Simulation summary

the gas-phase reaction TiCl3(NMe2) → TiCl3 + NMe2 was studied in a collision-limit estimate on CCSD(T)//PBE0-D3(BJ) (remark: not checked against measurements), where its upper bound on log10(k∞/s⁻¹) at 200 °C equals -16.3, its upper bound on log10(k∞/s⁻¹) at 300 °C equals -10.1 and its upper bound on log10(k∞/s⁻¹) at 400 °C equals -5.8.

Within PBE0-D3(BJ)/SMD//B3LYP-D4 with no outer waters, [WO4]²⁻(aq) + C4H6O6(aq) ⇌ [WO2(C4H3O6)(OH)(H2O)]²⁻(aq) (ligand, in any protonation state: L-tartrate) (remark: not checked against measurements, and ωB97M-V/SMD's mean absolute error on binding constants is 8.1 log units) is found to have a log10(Keq) at T = 25 °C of 12.4.

Within r2SCAN+rVV10, a surface Si atom (bonded to 3 Si, and to O of the adsorbate; 0.3 Å below the adsorbate-free surface's top heavy atom) beside reacted SiMe3(OH) (split into C3H9Si (on Si) and OH (on Si)) on bare Si(100) slab with p(2×2) dimer buckling (adsorbed at a surface density of 0.85 × 10¹⁴ per cm²) (remark: other products may be lower) is found to have a d_min(Si–Si) of 2.37 Å, a largest bonded Si–Si distance of 2.41 Å and a surface–adsorbate Si–O bond length of 1.66 Å.

interstitial F in amorphous In-Ga-Zn oxide (In:Ga:Zn = 1:4:1) (at a site where it rests at charge -1 as a fluoride ion, with F bonded to Ga at 1.96 Å, Ga at 2.11 Å, Fermi level at the conduction band minimum, against ½F2) was studied in DD-PBE0 (remark: a learned potential made the glass; not checked against measurements; one site in one model), where its formation energy in charge state -1 equals -3.62 eV.

a single Mo adatom on Co(0001) with Ir in a quarter of its top layer was studied in r2SCAN+rVV10 (remark: this method missed its lab check on metal adatoms; functionals disagree on its spin; the added element's arrangement is assumed), where its E_ads (vs. isolated atom, negative = bound) equals -3.577 eV.

Within r2SCAN+rVV10, HCN adsorbed on hydroxylated α-Al2O3(0001) with 15.3 × 10¹⁴ bridging OH per cm² (not dissociated, surface concentration 0.73E14 cm-2) is found to have a smallest interatomic distance between non-bonded adsorbate H and surface O atoms of 1.81 Å, a largest C-H bond length change, adsorbed minus free molecule of 0.032 Å and a largest C-N bond length change, adsorbed minus free molecule of 0.003 Å.

Within r²SCAN, B_i in B-Ta2O5 is found to have a boron Bader net charge at a total defect charge of +3 of 2.44 e.

Within PBEsol on r2SCAN+rVV10 geometries, FE HfO2(111) (Pca2_1) between Si-terminated CoSi2(111) plates with no voltage across them (tFE = 6 cation layers, CoSi2 (fluorite type) strained to match the FE, single domain, abrupt electrode/FE interfaces, P = 0 for cubic fluorite) (remark: the same calculation in r2SCAN+rVV10 missed its lab check; the electrode is strained by up to 5.3%; includes any change in the interface's bonding) is found to have a ΔΦB for electrons (P away from electrode − P toward electrode) of -0.27 eV.

One triplet O2 molecule in amorphous silicon oxycarbide with 9% C and no H (modelled as Si42C10O64) (at one cell's bottleneck, in a ring of 10 Si, 1 C and 9 O atoms, centred 2.35 Å from the nearest atom of the undisturbed glass, closest contact O to O 2.49 Å) was studied in rev-vdW-DF2 on r2SCAN+rVV10 geometries (remark: not checked against measurements; the glass is a bond-switching model; the search can miss sites where the gas takes an electron or reacts), where its activation energy for permeation, from the gas phase to the top of the easiest path through the glass equals 0.49 eV and its migration barrier from the lowest-energy site to the highest saddle point on the most favorable path through the glass equals 0.78 eV.

Within r²SCAN, polar orthorhombic (Pca21) Hf0.5Zr0.5O2 with Ge on 9.38% of the cation sites (stress-free, one quasi-random Zr15Hf14Ge3O64 cell, single domain, axis 1 the long one and 3 along the polarization as counted from fluorite) (remark: not checked against measurements; uncertain, as one strain is very soft) is found to have a d33 of -4.0 pm/V, a d31 of -12.8 pm/V, a d32 of -0.2 pm/V, a d15 of -20.4 pm/V and a d24 of 14.5 pm/V.

Within harmonic transition-state theory on r2SCAN+rVV10//rev-vdW-DF2, H atom transfer from adsorbed CHC to the Si-terminated NbSi2(10-12) surface, leaving C2* (remark: the same calculation in rev-vdW-DF2 missed its lab check on barriers) is found to have a base-10 logarithm of the forward reaction rate constant in s⁻¹ at 200 °C of -3.9, a base-10 logarithm of the forward reaction rate constant in s⁻¹ at 300 °C of -0.9, a base-10 logarithm of the forward reaction rate constant in s⁻¹ at 400 °C of 1.2 and a log10 of the backward rate constant in site⁻¹ s⁻¹ at 300 °C and unit coverages of 3.9.

Within B3LYP-D4/C-PCM, the third transition state for cleavage of the Si–Ge bond in the SiGe cluster model SiH2(OH)-Ge(GeH3)3 by OH⁻ in aqueous solution (3 further explicit waters, etchant at 1 mol/L, associative path; at this point: H transfer) is found to have a r(Si–Ge_leaving) of 4.052 Å and an absolute value of the imaginary frequency of 1191 cm-1.